Computed values

When Dy2PbTe4 (P2/m) is calculated with HSE06 (remark: 4f levels left out), the calculated minimum direct energy gap is 1.68 eV and the calculated electronic band gap E_g with SOC included is 1.35 eV.
When BaZnC2N4 (Pbca) is calculated with HSE06, the calculated minimum direct energy gap is 5.10 eV.